When CrPt6W (P4/mmm, tetragonal) is calculated with r2SCAN meta-GGA, the W 5d projected DOS at the Fermi level (states/eV per W atom) is 0.96, the Cr 3d projected DOS at the Fermi level (states/eV per Cr atom) is 0.73 and the Pt 5d projected DOS at the Fermi level (states/eV per Pt atom) is 0.49. We ran r2SCAN meta-GGA on SrCa3Si4 (Pmm2) and found that its Sr 4d projected DOS at the Fermi level (states/eV per Sr atom) is 0.51, its Ca 3d projected DOS at the Fermi level (states/eV per Ca atom) is 0.38 and its Si 3p projected DOS at the Fermi level (states/eV per Si atom) is 0.18. We ran r2SCAN meta-GGA on MgRh2Sc2 (Immm, orthorhombic) and found that its Sc 3d projected DOS at the Fermi level (states/eV per Sc atom) is 0.65 and its Rh 4d projected DOS at the Fermi level (states/eV per Rh atom) is 0.28. When Sc4Ni2PtZn (R-3m) is calculated with r2SCAN meta-GGA, the Sc 3d projected DOS at the Fermi level (states/eV per Sc atom) is 0.54, the Ni 3d projected DOS at the Fermi level (states/eV per Ni atom) is 0.52, the Pt 5d projected DOS at the Fermi level (states/eV per Pt atom) is 0.19 and the Zn 3d projected DOS at the Fermi level (states/eV per Zn atom) is 0.011.